MoSi2 (moly disilicide) [I4/mmm], free-standing [110] nanowire (d = 1.65 nm), 72-atom Mo24Si48 repeat unit / r2SCAN / mean change in bond length after relaxation, relative to the as-cut structure: -0.8 % / greatest width of the nanowire between atomic centres: 15.6 Å
Mo3Si (trimolybdenum silicide) [Pm-3n], free-standing [100] nanowire (d = 0.48 nm), 6-atom Mo4Si2 repeat unit / r2SCAN / mean change in bond length after relaxation, relative to the as-cut structure: -4.9 % / greatest width of the nanowire between atomic centres: 2.9 Å
Al (aluminium) [Fm-3m], free-standing [110] nanowire (d = 1 nm), 14 atoms in one repeat length / r2SCAN / mean change in bond length after relaxation, relative to the as-cut structure: -1.0 % / greatest width of the nanowire between atomic centres: 8.5 Å
WC (tungsten monocarbide) [P-6m2], free-standing [2-1-10] nanowire (d = 1.09 nm), 26-atom W13C13 repeat unit / r2SCAN (remark: magnetic here, unlike the bulk, perhaps spuriously) / mean change in bond length after relaxation, relative to the as-cut structure: -2.3 % / greatest width of the nanowire between atomic centres: 10.1 Å